Computed values

Task: estimate the AM05 result for NbP (P6̄m2, no. 187).
Answer: formation energy -1.09 eV/atom

Task: estimate the GGA-PBEsol result for Ni₂CoPt₃Fe₂ (Pmm2, no. 25).
Answer: formation energy -0.16 eV/atom